Computed values

Ti8C3N2 in C2/m
functional: r2SCAN+DMFT at 600 K with a fixed double counting, paramagnetic
DMFT-calculated electronic gap of the paramagnet: 0.0 eV
DMFT mass renormalization: 1.15

Fe7Mn6 in R-3m
functional: PBEsol+DMFT at 600 K with a fixed double counting, paramagnetic
DMFT-calculated electronic gap of the paramagnet: 0.0 eV
largest instantaneous local magnetic moment along one axis from DMFT: 3.74 μ_B
largest long-lived local moment of the paramagnet along a single axis from dynamical mean-field theory: 3.58 μ_B